First-principles data

crystal  space group  case  functional  remark  result
RhSi  Pnma  zinc hopping between interstitial positions, axes b < a < c  r2SCAN meta-GGA  -  q_Bader(Zn) at the transition state 0.34 e; transition-state zinc magnetic moment 0 Bohr magnetons; V_rel (saddle point) 16.8 Å3; d_min(Zn-Si) at the TS 2.37 Å; d_min(Zn-Rh) at the TS 2.37 Å
gaseous VCl3(NiPr2)⁻  -  triplet, anion of: trichloro(diisopropylamido)vanadium  ωB97X-D3(BJ)  -  zero-point energy 5.418 eV
diffusion of the interstitial N along the coincidence interface of Si-terminated NiSi2(111) with Ta-terminated WC-type TaN(0001)  -  matched at 7:12 surface cells, rotated by 10.9°, TaN strained by -1% and -1%  DFT (PBEsol)  the same calculation in r2SCAN missed its lab check; an idealized interface  energy of the defect at the boundary minus that of the same defect in bulk NiSi2 -2.31 eV
a-Si:H with 10 at.% H (H12Si108 model)  -  reaction Si-Si + CH3OH → Si-OCH3 + H-Si of one molecule with one Si-Si bond, at one 2.47 Å bond picked for a low transition state, with the attacked Si bonded to 4 Si, and the leaving Si to 4 Si at angles of 102°, 104° and 135° to the bond, with the molecule beside it, before it reacts  r²SCAN+rVV10  a learned potential made the glass; other bonds change too  d(Si_attacked–Si_leaving) 2.47 Å; interatomic distance from the attacked Si center to the O of the reacting molecule 3.81 Å; d(O_molecule–H_transferred) 0.98 Å; leaving Si–transferred H separation 3.04 Å